When interstitial Li in Ta2AlC (P63/mmc) is calculated with DFT (r2SCAN), the magnetic moment of Li is 0 μB, the relaxation volume is 7.0 Å³, the shortest Li-Al distance is 2.18 Å and the shortest Li-Ta distance is 2.81 Å.